DFT results

| Compound | Symmetry | Functional | Mixing energy relative to HgS and HgSe in the F4̄3m structure [meV/atom] |
|---|---|---|---|
| Hg4SeS3 | P-43m | RPBE+D3 | 3.601 |